Calculated properties

GaP, Ru_{Ga} center by DD-RSH-CAM (remark: less sure for a partly filled d or f shell; a charge may not be stable) => transition level above valence band (-1/-2) 2.22 eV, transition level below conduction band (-1/-2) 0.10 eV
Ti-substituted Hf₀.₅Zr₀.₅O₂ with the tetragonal P42/nmc structure and an Ti cation fraction of 12.5%, clamped to the polar phase's (001) plane at +2% biaxial strain, in its own lowest orientation, one quasi-random Hf14Zr14Ti4O64 cell by r2SCAN+rVV10 (remark: the tetragonal cell is distorted, and is tetragonal only on average) => volume per cation site 34.02 Å³, mean in-plane stress (positive if tensile) 3.2 GPa
bare Cu(111), H2 adsorbed on a full inhibitor layer of HCOOH (bound by HCOOH → CHO2* + ½ H2; 6.7 per nm²), 1.48 nm² cell, gas at 10 Pa by transition-state theory on optB88-vdW//r2SCAN+rVV10 (remark: r2SCAN+rVV10 missed its lab check on layers' densities and losses) => log10 of the equilibrium fractional coverage by the intact molecule, ignoring reactions (250 °C) -7.9
amorphous HfO₂ with 6.7 OH per 100 Å² of surface, reaction O-H* + HfCp2Me2 → O-Hf(C5H5)2Me* + CH4 (HfCp2Me2 = bis(cyclopentadienyl)dimethylhafnium) at a full inhibitor layer of bis(dimethylamino)dimethylsilane (bound by SiMe2(NMe2)2 + H* → SiC4H12N* + C2H7N; 1.7 per nm²), 1.19 nm² cell by r2SCAN+rVV10 (remark: one patch of a glass that a learned potential made) => reacting H-C distance at the transition state 1.57 Å, reacting Hf-O distance at the transition state 2.24 Å, reacting O-H distance at the transition state 1.04 Å, reacting Hf-C distance at the transition state 2.65 Å
a free-standing (11-20) film of 10 cation layers cut from wurtzite (P63mc) GaN, at -2% biaxial strain, bare by r2SCAN+rVV10 (remark: the same calculation in HSE06 missed its lab check; the k-mesh can miss a band edge) => ionisation energy (from the bulk band edge, mean of both faces) 5.96 eV
reaction Ru(tmm)(CO)3(g) + H2(g) → Ru(s) + 2 C2H4(g) + 3 CO(g), tmm: trimethylenemethane by RPBE//rev-vdW-DF2 (remark: this method missed its lab check, putting depositions too far uphill) => electronic reaction energy 2.20 eV, reaction free energy with each gas at 1 bar (200 °C) -0.18 eV, reaction free energy with each gas at 1 bar (300 °C) -0.66 eV, reaction free energy with each gas at 1 bar (400 °C) -1.13 eV
non-crystalline SiCN hydrogenated to 21 at.% H (cell formula Si₄₆N₃₂C₂₆H₂₈), reaction Si-N + H2O → Si-OH + H-N of one molecule with one Si-N bond, at one 1.79 Å bond picked for a low transition state and for a low product, with the attacked Si bonded to 1 H and 3 N, and the leaving N to 3 Si at angles of 89° and 120° to the bond by rev-vdW-DF2 on r2SCAN+rVV10 geometries (remark: the same calculation in r2SCAN+rVV10 missed its lab check on reaction energies; the glass is a bond-switching model; this glass's gap and easiest reactions may be those of defects) => reaction energy (from the free gas and the empty glass, negative if favourable) -1.59 eV
Hf₀.₅Zr₀.₅O₂:Sb (12.5 cat%) in the monoclinic P21/c phase with compensating V_O on 3.12% of sites, stress-free, one quasi-random Hf14Zr14Sb4O62 cell by DFT (PBEsol) (remark: not checked against measurements) => mean optical permittivity 5.40
Si(111), with one H on each top Si atom, etch step Br2(g) → Br (on a further H) + Br (on a further Si), with the surface's Si-Si and Si-H parted, which frees HBr (the first reaction of Br2 near the Si-Si back bond of (*Si)2SiBr2; once the site has reacted with 1 HBr), 1.15 nm² cell by RPBE//r2SCAN+rVV10 (remark: not checked against measurements) => adsorption energy before reaction (negative if bound) 0.06 eV, reaction energy (from the separated reactants to the product) 0.47 eV
Cu-for-Pd substitution in amorphous Pd₈₀Si₂₀, mean over sites by PBEsol on r2SCAN geometries (remark: not checked against measurements; a learned potential made the glass; some hops differ from the host atom's; sites were chosen for an easy hop of the host's atom) => binding energy to a neighbouring Pd vacancy (positive if they attract) -0.08 eV
amorphous 1:1:2 indium-gallium-zinc oxide, O atom (bonded to 1 In, 1 Ga and 2 Zn; 3.21 Å from the defect) at an O vacancy (charge +2; the missing O was bonded to 2 In and 2 Zn; nearest metals In at 2.0 Å, Zn at 2.4 Å, In at 2.5 Å, Zn at 3.2 Å and Zn at 3.3 Å) by HSE06 on r2SCAN geometries (remark: such values missed their lab check; a learned potential made the glass; includes a lasting rearrangement of the glass) => quadrupole coupling C_Q of ¹⁷O -2.31 MHz
F_i in a-InGaZnO₄, at a site where it rests at charge -1 as a fluoride ion, with F bonded to Ga at 1.90 Å, Zn at 2.07 Å, Fermi level at the conduction band minimum, against ½F2 by hybrid DFT (HSE06) (remark: a learned potential made the glass; not checked against measurements; one site in one model) => formation energy (charge -1) -2.99 eV
intermediate of the gas-phase reaction SiCl(CH3)3 + Si(NH2)(OSiH3)3 → Si(CH3)3(NH2) + SiCl(OSiH3)3, singlet, whose only reacting bonds are the old Si-N and the new Si-N; second reactant: a molecular model of an amino group on oxide; surface modeled: silicon oxynitride by ωB97M-V//ωB97X-D3(BJ) (remark: not checked against measurements) => enthalpy at 298 K relative to the separated reactants 17.2 kJ/mol
amorphous 10:1:1 indium-gallium-zinc oxide, H atom (neighbours In at 1.87 Å (which has 4 O), In at 1.95 Å (4 O); nearest O at 2.76 and 2.82 Å) at an O vacancy holding one H (charge 0; as H on metal; the missing O was bonded to 4 In; nearest metals In at 1.9 Å, In at 2.3 Å, Zn at 2.6 Å, In at 2.8 Å and In at 2.9 Å) by HSE06 on r2SCAN geometries (remark: a learned potential made the glass; it may ionize in a larger cell; this form is never the stable one in HSE06) => net s spin on the atom (in its PAW sphere) 0.006 electrons
bare Si0.5Ge0.5(100), with buckled dimers (p(2×2)), removal of one surface atom as Ge(g), 1.23 nm² cell by HSE06//r2SCAN+rVV10 (remark: not checked against measurements; an upper bound; one random arrangement of the alloy) => removal energy (at the easiest site found, with any ligands taken from the surface) 4.98 eV
the reactant complex of the gas-phase reaction Al(CH3CH(CH3)O)(CH3)2 + Si(OH)(CH3)(OSiH3)2 → Al(OSi(CH3)(OSiH3)2)(CH3)2 + CH3CH(CH3)OH, singlet; second reactant: a molecular model of a silanol beside a methyl; surface modeled: a low-k organosilicate by ωB97X-D3(BJ) => H-O distance (bond that the reaction forms) 1.64 Å, H-O Mayer bond order (bond that the reaction forms) 0.13
amorphous In-Zn-O (In:Zn = 1:1) containing one interstitial O₂ molecule, mean over sites beside voids by DFT (r2SCAN) (remark: a learned potential made the glass; not checked against measurements, and a related check on crystals missed; the sites that gave a value needn't be typical) => effective correlation energy U 0.24 eV
gaseous PCl2(SMe)⁺, doublet, cation of: dichloro(methanethiolato)phosphine by ωB97X-D3(BJ) => shortest P-Cl distance (center to ligand) 1.955 Å, longest P-Cl distance (center to ligand) 1.967 Å, P-S distance 2.017 Å, Cl-P-Cl angle 110 degrees, smallest Cl-P-S angle 107 degrees, largest Cl-P-S angle 114 degrees
amorphous 5:1:6 indium-gallium-zinc oxide, O atom (neighbours Zn at 1.98 Å (which has 4 O), In at 2.07 Å (4 O), Zn at 2.09 Å (4 O), Zn at 2.13 Å (4 O); 2.54 Å from the defect) at an O vacancy (charge +2; the missing O was bonded to 2 In and 2 Zn; nearest metals In at 2.5 Å, Zn at 2.6 Å, Zn at 2.6 Å, Zn at 2.6 Å and In at 2.7 Å) by r2SCAN with a full core hole (remark: such values missed their lab check; a learned potential made the glass) => shift of the onset of the O K-edge absorption (relative to the same atom without the defect) -0.74 eV, shift of the centroid of the O K-edge absorption (relative to the same atom without the defect) -0.23 eV
bixbyite In₂O₃, Cu_{In} center, in its lowest form at each charge by HSEsol (remark: the supercell may bias an open shell's anisotropy; not checked against measurements) => slope of the formation energy with tensile biaxial strain in the (001) plane (charge -1, Fermi level at the valence band top, minimum over orientations) 19 meV/%, slope of the formation energy with tensile biaxial strain in the (001) plane (charge -1, Fermi level at the valence band top, maximum over orientations) 47 meV/%, slope of the formation energy with tensile strain under uniaxial stress along [110] (charge -1, Fermi level at the valence band top, minimum over orientations) -25 meV/%, slope of the formation energy with tensile strain under uniaxial stress along [110] (charge -1, Fermi level at the valence band top, maximum over orientations) 57 meV/%
W (110), bare, tetrakis(dimethylamido)hafnium adsorbed on a full inhibitor layer of aniline (bound by aniline → C6H6N* + ½ H2; 2.0 per nm²), less one molecule per cell,, 1.48 nm² cell by r2SCAN+rVV10 (remark: not checked against measurements) => molecular adsorption energy (negative if bound) -2.50 eV
an isolated pair of neutral Si and Ru atoms, lowest electronic state found by scalar-relativistic r2SCAN => highest occupied orbital energy (0.5 Å apart) -4.16 eV, highest occupied orbital energy (0.6 Å apart) -4.80 eV, highest occupied orbital energy (0.7 Å apart) -4.98 eV, highest occupied orbital energy (0.8 Å apart) -4.53 eV, highest occupied orbital energy (0.9 Å apart) -4.06 eV, highest occupied orbital energy (1 Å apart) -3.72 eV
rutile TiO₂ with 1 Ti replaced by Si in a supercell of 8 formula units, (110) film clamped to the lattice of SnO2, space group P1 by DFT (PBEsol) (remark: not checked against measurements; for one orientation of the dopants) => strain energy relative to the stress-free cell 322.3 meV per formula unit, mean in-plane stress (positive if tensile) 11.4 GPa, strain imposed on the film's plane through the basal lattice constant (positive if tensile) 4.80 %, strain imposed on the film's plane through lattice constant c (positive if tensile) 10.23 %
neutral Si–N hydrolysis of Si(NH₂)₂(OH)-N(SiH₃)₂ (Si3N4 cluster model) in water, 3 further explicit waters, in pure water, associative path by ωB97M-V/C-PCM//B3LYP-D4 (remark: this method missed its lab check) => Gibbs energy of the reactant complex relative to the separated reactants (25 °C) 15.5 kJ/mol, Gibbs energy of the first transition state relative to the separated reactants (Si-O forms and 2 H transfers, 25 °C) 65.9 kJ/mol, Gibbs energy of the intermediate relative to the separated reactants (adduct, 25 °C) 11.0 kJ/mol, Gibbs energy of the second transition state relative to the separated reactants (Si-N breaks and 2 H transfers, 25 °C) 59.9 kJ/mol, Gibbs energy of the product complex relative to the separated reactants (25 °C) -24.5 kJ/mol
amorphous In-Ga-Zn oxide (In:Ga:Zn = 4:1:1), In atom (bonded to 5 O; to 4 O without the defect; 3.90 Å from the defect) at an O vacancy holding one H (charge +1; as H on metal; the missing O was bonded to 4 In; nearest metals In at 2.0 Å, In at 2.1 Å, In at 2.2 Å, In at 2.8 Å and In at 3.7 Å) by LAK on r2SCAN geometries (remark: such values missed their lab check, which had only other elements; a learned potential made the glass) => quadrupole coupling C_Q of ¹¹⁵In -308 MHz
the gas-phase reaction WCl4(NMe2)2 → WCl4(NMe2) + NMe2 by a collision-limit estimate on CCSD(T)//PBE0-D3(BJ) (remark: not checked against measurements) => log10 of an upper bound on the high-pressure rate constant in s⁻¹ (200 °C) -5.4, log10 of an upper bound on the high-pressure rate constant in s⁻¹ (300 °C) -1.0, log10 of an upper bound on the high-pressure rate constant in s⁻¹ (400 °C) 2.1
layered hexagonal AlN (constrained planar) with 16.7% of the cations replaced by B in complete columns along the c axis, stress-free, Al40B8N48 cell by DFT (r2SCAN) (remark: not checked against measurements) => lattice constant a 3.143 Å, lattice constant c 4.309 Å
the gas-phase reaction CH3C(O)OH + SiF(OSiH3)3 → HF + Si(OSiH3)3(OC(O)(CH3)), second reactant: a molecular model of a fluoride; surface modeled: silica by ωB97M-V//ωB97X-D3(BJ) (remark: not checked against measurements) => reaction enthalpy at 298 K 35.4 kJ/mol, Gibbs energy of reaction at 100 °C and 1 bar 50.3 kJ/mol, Gibbs energy of reaction at 200 °C and 1 bar 53.9 kJ/mol, Gibbs energy of reaction at 300 °C and 1 bar 57.3 kJ/mol, Gibbs energy of reaction at 400 °C and 1 bar 60.5 kJ/mol
perovskite SrZrO3 with 6 Ba for Sr in 8 formula units, one quasi-random cell, stress-free, space group P21/m, pseudocubic axes a ≤ b ≤ c by r2SCAN+rVV10 (remark: this method missed its lab check; its symmetry isn't settled) => soft-mode frequency along a 81 cm-1, soft-mode frequency along b 73 cm-1, soft-mode frequency along c 131 cm-1, soft-mode share of the ionic permittivity along a 0.19, soft-mode share of the ionic permittivity along b 0.20, soft-mode share of the ionic permittivity along c 0.32
AlN, P_{N} center, charge +3, spin 1/2, about C1 symmetry, nucleus: Al with 4 N at 1.87 to 1.91 Å, 4.97 Å from the atom with the most spin by r2SCAN on HSE06 geometries (remark: a lower, rearranged state exists) => quadrupole coupling eQVzz/h of ²⁷Al -3.57 MHz, net spin on the atom (in its Voronoi cell) 0.008 electrons
planar-constrained hexagonal h-Al₀.₇₅Sc₀.₂₅N with 8.33% of the cations replaced by Y, clamped to the wurtzite phase's (0001) plane at +1% biaxial strain, one quasi-random Al32Sc12Y4N48 cell by DFT (r2SCAN) (remark: not checked against measurements) => energy relative to the wurtzite film 223.0 meV per formula unit
amorphous In-Ga mixed oxide with a molar In-to-Ga ratio of 3:1, O atom (neighbours In at 2.13 Å (which has 5 O), In at 2.16 Å (6 O), In at 2.22 Å (5 O), In at 2.31 Å (6 O)), defect-free, quenched sample 3 by HSE06 ΔSCF on r2SCAN geometries (remark: not checked against measurements; a learned potential made the glass) => core-level O 1s binding-energy shift (relative to its element's mean in the defect-free film) 0.34 eV